Calculated properties

Crystal & Space group & Case & Theory & Remark & Lowest resonance frequency in phonon scattering from the phase shifts, including broad resonances [THz] \\
\hline
3C-carborundum & - & substitutional tantalum on the carbon site (Ta_C), charge state +3, Ta relaxed off-center, resembling an interstitial–vacancy pair & HSE06 (partly with r2SCAN force constants) + T-matrix & not checked against measurements; the defect's scattering is probably a little low; a charged defect's resonance can depend on the cell's size & 3.5 \\
BN & F-43m & La on B's site, neutral & HSE06 (partly with r2SCAN force constants) + T-matrix & not checked against measurements; from a small supercell, whose images affect the defect strongly & 4.5 \\
elemental silicon & - & substitutional rhodium atom (Rh_Si), charge state -1 & r2SCAN + T-matrix & not checked against measurements; rough, as its electronic state depends on the k-points; its structure depends on the supercell's size & 1.9 \\
aluminium nitride & - & substitutional platinum on the aluminum site (Pt_Al), neutral defect with 3 unpaired electrons & HSE06 (partly with r2SCAN force constants) + T-matrix & not checked against measurements; leaves out scattering by the defect's spin or reorientation & 2.4 \\
MgO & Fm-3m & Sb on Mg's site, charge +1 & r2SCAN + T-matrix & not checked against measurements; the defect's scattering is probably a little low; a charged defect's resonance can depend on the cell's size & 4.3 \\
ZnInGaO4 & R3m & Pt on Ga's site, ordered model, charge -1, Pt relaxed off the site & HSE06 (partly with r2SCAN force constants) + T-matrix & not checked against measurements; the defect's scattering is probably a little low; a charged defect's resonance can depend on the cell's size; the real, disordered material conducts heat much less well & 2.5 \\
beta-gallium sesquioxide & - & carbon interstitial defect (C_i), charge state +4 & PBEsol (partly with r2SCAN force constants) + T-matrix & not checked against measurements; the defect's scattering is probably a little low; a charged defect's resonance can depend on the cell's size; rough, as a distortion around the defect is nearly unstable & 1.1 \\
gallium mononitride & - & zinc interstitial defect (Zn_i), charge-neutral & PBEsol (partly with r2SCAN force constants) + T-matrix & not checked against measurements & 2.8 \\